Computed values

1. AuSb2S2 [P2_1/m, monoclinic], two-dimensional (2D) nanosheet, 2 layers: HSE06 (remark: doubtful) work function 5.31 eV